Al₃PSb₂ [I4̄m2, tetragonal], under biaxial strain of +1% in the (110) plane, other dimensions fixed / r2SCANh / calculated bandgap: 1.6 eV
In4AsPSb2 [I-4], +1% uniaxial strain along [001] / Hartree-Fock / calculated bandgap: 5.5 eV
CZTS [I4̄, tetragonal], under biaxial strain of +2.4% in the (001) plane, other dimensions fixed / hybrid DFT (HSE06) / calculated bandgap: 1.2 eV
VRuIrPt [Pmmm, orthorhombic], same cell size and shape as VFeIrPt / hybrid DFT (HSE06) / calculated bandgap: 0.0 eV